orthorhombic platinum silicide, (100)-oriented surface, 5.6 Å thick film | DFT-PBEsol | specific surface energy 1.7 J m⁻²
InScZnO4 (space group R3m, rhombohedral), (11-20)-oriented surface, 6.8 Å thick film | SevenNet-0 (machine-learned potential) | specific surface energy 1.0 J m⁻²
PdPtS2 (space group P2/m, monoclinic), (100)-oriented surface, 21.4 Å thick film | MACE-MPA-0 (machine-learned potential) | specific surface energy 0.7 J m⁻²
In3GaP4 (space group R3m), (11-20) surface, 10.2 Å film | PBE+D3 (remark: doubtful: it includes the strain energy of another functional's geometry) | specific surface energy 0.8 J m⁻²